{"formula": "amorphous InGaZnO₄", "case": "O atom (bonded to 1 In, 1 Ga and 1 Zn; 3.21 Å from the defect) at interstitial H (charge -1; as a hydroxyl; nearest metals Zn at 2.4 Å, Ga at 2.4 Å, Zn at 2.5 Å, In at 2.7 Å and In at 2.8 Å)", "xc": "HSE06 on r²SCAN geometries", "remark": "such values missed their lab check; a learned potential made the glass; metals trap two of the electrons, and in HSE06 such forms are almost never as stable as charge +1", "C_Q(¹⁷O) [MHz]": 3.53}